First-principles data

With the RPA on formation and cohesion (on r2SCAN's orbitals), we obtain for Al₂Se₃ (aluminum selenide) (R3̄c) an E_f (RPA) of -1.01 eV per atom and a cohesive energy in the random-phase approximation of 3.72 eV per atom. In the lab, Al2Se3 (phase not stated) shows a formation enthalpy of -129 kcal/mol (298 K) and a cohesive energy of 3.93 eV per atom (heats of formation).
Calculations on MgNi3O6 (Cmmm) with the RPA on formation and cohesion (on r2SCAN's orbitals) yield an E_f (RPA) of -1.27 eV per atom and a cohesive energy in the random-phase approximation of 4.16 eV per atom.